Crystal & Case & Theory & Remark & W$_{cl}$ inside Mo (interfacial Mo layer stays attached) [J/m^2] \\
\hline
coincidence interface of Mo(110) with bcc Ta(110) & 9:8 surface unit cells, twist angle 19.5°, in-plane strain in Ta of 1.1% and 1.1% & GGA-PBEsol & not checked against measurements; an idealized interface; a lower structure may exist; an atom of the conductor has entered the other material & 6.23 \\
coincidence interface of Mo(001) with TiN(001) & domain-matched at 8:9 surface unit cells, 45° twist, TiN carrying strains of -0.7% and -0.7% & RPBE & not checked against measurements; an idealized interface; a lower structure may exist & 4.25 \\